First-principles data

formula & symmetry & case & theory & remark & result \\
\hline
NaPO$_{3}$ & P-1 & Cu in an interstitial position & r2SCAN with HSE06 band edges & - & zero-phonon line energy E$_{ZPL}$ for capture of an electron by the defect with charge +2 5.59 eV; lattice reorganization energy λ (e⁻ capture, initial q = +2) 1.79 eV; average phonon energy for electron capture in charge state +2 63 meV; classical electron capture barrier for charge state +2 2.02 eV; emission peak energy for radiative electron capture in charge state +2 3.81 eV; emission FWHM at 300 K for electron capture in charge state +2 0.86 eV \\
TiZrPb$_{2}$O$_{6}$ & R3m & Ti-site Cu & r2SCAN with HSE06 band edges & - & zero-phonon line energy E$_{ZPL}$ for capture of an electron by the defect with charge -1 2.40 eV; lattice reorganization energy λ (e⁻ capture, initial q = -1) 0.88 eV; average phonon energy for electron capture in charge state -1 64 meV; classical electron capture barrier for charge state -1 0.66 eV; emission peak energy for radiative electron capture in charge state -1 1.52 eV; emission FWHM at 300 K for electron capture in charge state -1 0.61 eV \\
GeAsS & Pnna & S monovacancy & r2SCAN+rVV10 with HSE06 band edges & further charges may be stable & ZPL energy for hole capture by the -1 charge state 1.81 eV; relaxation energy for hole capture in charge state -1 0.22 eV; ⟨ħω⟩ (h⁺ capture, initial q = -1) 21 meV; Huang–Rhys factor (lower bound) for hole capture in the -1 charge state 10.4; classical barrier ΔE$_{b}$ for non-radiative hole capture in the -1 charge state 2.81 eV; peak emission energy E$_{em}$ for hole capture at charge -1 (if radiative) 1.59 eV \\
orthorhombic perovskite TmLaO$_{3}$ & - & La-site Ce & r2SCAN with HSE06 band edges & - & zero-phonon line energy E$_{ZPL}$ for capture of an electron by the defect with charge +1 3.57 eV; lattice reorganization energy λ (e⁻ capture, initial q = +1) 1.12 eV; average phonon energy for electron capture in charge state +1 60 meV; S (Huang–Rhys, lower bound) for e⁻ capture at q = +1 18.6; classical electron capture barrier for charge state +1 1.34 eV; emission peak energy for radiative electron capture in charge state +1 2.45 eV \\